Simulation summary

- monoclinic InGaAl₄P₂As₄ (Cm), +1% biaxial strain in the (100) plane: AM05 calculated band gap 1.47 eV
- cubic MgScPdCu (F-43m): HSE12s calculated band gap 0.00 eV
- Na2LiLu3S6 (C2/m): r2SCAN meta-GGA E_form -2.12 eV per atom
- trigonal BaCaZn₂In₂ (P-3m1): GGA-PBEsol C33 61.46 GPa, C44 22.56 GPa, Poisson's ratio (Hill) 0.215, isotropic aggregate VP 3.784 km/s, polycrystalline transverse sound velocity 2.280 km/s, Debye temperature (elastic) 252.4 K